## amorphous WO3 slab with a surface OH density of 4.1 per nm², modeling the native oxide on tungsten, reaction OH* + EtOH → OEt* + H2O (EtOH = ethanol), in-plane cell area 1.46 nm²
ωB97M-V//r²SCAN+rVV10 results
remark: not checked against measurements; one patch of a glass that a learned potential made
reaction energy (from the separated reactants to the separated products): -0.18 eV

## free pair of neutral titanium and germanium atoms, lowest potential curve found, separated-atom asymptote set to zero
scalar-relativistic PBE0 results
remark: not checked against measurements
interaction energy (0.25 Å apart): 7666.1 eV
interaction energy (0.3 Å apart): 4970.9 eV
interaction energy (0.35 Å apart): 3410.6 eV
interaction energy (0.4 Å apart): 2437.8 eV
interaction energy (0.45 Å apart): 1710.9 eV
interaction energy (0.5 Å apart): 1214.0 eV

## initially bare Cu(111), after adding 9.1 Cl per nm², one impact of a neutral 50 eV Ar atom, incident along the normal, aimed at a point 0.1 Å from the middle of the widest gap between the top atoms, on a line that passes 0.09 Å from Cu 0.5 Å below the top and 1.39 Å from Cu 2.5 Å below the top, slab at 0 K, depths below the host's highest atom, negative above it
r²SCAN molecular dynamics results
remark: the pseudopotentials make the closest collision's repulsion too high; one trajectory, not a mean
depth of the projectile (at 0.8 fs): -3.49 Å
depth of the projectile (at 5 fs): -2.84 Å
depth of the projectile (at 9.2 fs): -2.19 Å
depth of the projectile (at 13.4 fs): -1.54 Å
depth of the projectile (at 17.8 fs): -0.90 Å
depth of the projectile (at 20.9 fs): -0.60 Å

## vacuum-separated HfO2 (111) slab containing 5 cation layers and constructed from the monoclinic structure (space group P21/c), after adsorption of 1 NH3 per 49 Å² on each of the two surfaces
r²SCAN+rVV10 results
remark: not checked against measurements
effective coordination number in cation layer 1 (counted from the surface, mean of both faces): 5.9
effective coordination number in cation layer 2 (counted from the surface, mean of both faces): 6.7
effective coordination number in cation layer 3 (counted from the surface, mean of both faces): 6.8

## amorphous indium gallium zinc oxide with an atomic ratio of In:Ga:Zn = 3:1:2, Ga atom (bonded to 4 O; 3.82 Å from the defect) at an O vacancy (charge 0; the missing O was bonded to 1 In and 3 Zn; nearest metals In at 1.7 Å, Zn at 2.0 Å, Zn at 2.3 Å, Zn at 2.5 Å and Zn at 3.4 Å)
LAK on r²SCAN geometries results
remark: such values missed their lab check; a learned potential made the glass; it may ionize in a larger cell
quadrupole coupling C_Q of ⁷¹Ga: 15.6 MHz

## Si(110) with H termination away from the reaction site, reaction SiHCl3(g) → SiCl3* + H* (dissociative adsorption) at two bonded surface atoms (bare Si and bare Si), in-plane supercell area 1.25 nm²
r²SCAN+rVV10 results
zero-point correction to the activation barrier (from the adsorbed state): -0.01 eV
zero-point correction to the transition-state energy (relative to the separated reactants): -0.01 eV
zero-point correction to the adsorption energy before reaction: 0.01 eV
zero-point correction to the reaction energy (from the separated reactants to the product): 0.03 eV

## HCOOH on an initially clean (110) surface of NiAl, undissociated, 1.08 molecules/nm²
r²SCAN+rVV10 results
remark: this method missed its lab check
adsorption energy (negative if bound): -0.91 eV

## gas-phase dissociative ionization e⁻ + Hguan → CH3CHNC(N(CH3)2)NHCH(CH3)2 + CH3⁺ + 2 e⁻, parent molecule: N,N'-diisopropyl-N'',N''-dimethylguanidine
B2GP-PLYP-D3(BJ)//ωB97X-D3(BJ) results
remark: this method's mean absolute error is over its lab check's limit
thermochemical threshold energy at 0 K: 12.96 eV

## SiH2 on Ru(0001)
RPBE//rev-vdW-DF2 results
remark: the same calculation in rev-vdW-DF2 missed its lab check
formation energy (against SiH4(g) and H2(g)): -1.60 eV

## amorphous Ga-Zn oxide (Ga:Zn = 5:1), Ga atom (with a share of the trapped electrons; neighbours O at 1.91, 1.91 and 1.92 Å; nearest metal Ga at 2.48 Å; 2.0 Å from the defect) at an O vacancy holding one H (charge -1; as H on metal; the missing O was bonded to 3 Ga; nearest metals Ga at 1.3 Å, Ga at 2.0 Å, Ga at 2.4 Å, Ga at 3.0 Å and Ga at 3.5 Å)
r²SCAN results
remark: such values missed their lab check; a learned potential made the glass; metals trap two of the electrons, and in HSE06 such forms are almost never as stable as charge +1; the sign means little, as η is near 1
quadrupole coupling C_Q of ⁷¹Ga: 27.9 MHz
field-gradient asymmetry η: 0.92

## NH2/NH-terminated amorphous Si3N4 (4.3 NH2/nm², 4.3 NH/nm²), reaction [C2F3O2]* + MoO2Cl2 → Cl* + [C2F3O2]MoO2Cl at a full inhibitor layer of CF3COOH (bound by CF3COOH + NH2* → C2O2F3* + NH3; 3.4 per nm²), in-plane cell area 1.16 nm²
r²SCAN+rVV10 results
remark: one patch of a glass that a learned potential made; the slab has a lower form
reacting Mo-O distance at the transition state: 2.37 Å
reacting Cl-Si distance at the transition state: 2.34 Å
reacting Mo-Cl distance at the transition state: 2.42 Å
reacting O-Si distance at the transition state: 2.15 Å

## a shorted capacitor of polar (Pca21) HfO2 (001) between Cu(111) electrodes, 8 cation planes thick, fcc Cu strained to fit the film, abrupt single-domain model, polarization counted from cubic fluorite
r²SCAN+rVV10 results
remark: not checked against measurements; the electrode is strained by up to 5.3%
out-of-plane zero-field polarization of the structure in the film's middle (counted from cubic fluorite): 59.0 μC/cm²
electric displacement field in the film's middle: 59.7 μC/cm²
out-of-plane strain in the film's middle (relative to the bulk at the same in-plane lattice): -0.3 %